Computed values

Task: estimate the DFT-HSE06 result for substitutional Ca on the Sn site (Ca_Sn) in cassiterite (SnO₂) (charge 0, spin 1, about C2v symmetry, nucleus: Sn with 6 O at 2.04 to 2.07 Å, 4.73 Å from the atom with the most spin, mean of 4 alike) (remark: the isotropic part lacks core polarization).
Answer: isotropic ¹¹⁹Sn hyperfine coupling constant A_iso 7.99 MHz and anisotropic ¹¹⁹Sn hyperfine coupling constant b (A∥ = a + 2b) -0.50 MHz